| compound | space group | system | theory | work function [eV] |
|---|---|---|---|---|
| Ge3 Sb1 Se6 | #11 | (10-1) facet, Se termination above Ge, Se and Ge | r²SCAN+rVV10 | 5.13 |
| Co1 Fe2 Ga1 | #216 | (100) facet, a half layer of FeGa termination above FeCo | r²SCAN | 4.20 |
| Al2 Fe3 Mn1 | #65 | (001) facet, MnAl2 termination above 3 Fe | r²SCAN | 4.61 |
| Ti6Mn5Pt | Immm | (011) surface, ending in Pt over Ti | r²SCAN | 4.01 |